DFT results

According to DFT-PBE, TaNbCN (R3m, No. 160) has a DOS within ~0.2 eV of E_F of 0.283 states/eV per atom and a mean Fermi speed of 7.965 10⁵ m/s.